Computed values

[ωB97M(2)//PBE0-D3(BJ)] gas-phase reaction Ir(thd)(chd) → Ir(thd) + chd, chd: 1,3-cyclohexadiene, thd: 2,2,6,6-tetramethyl-3,5-heptanedionato (remark: not checked against measurements): ΔH_diss(298 K) of the bond = 437.6 kJ/mol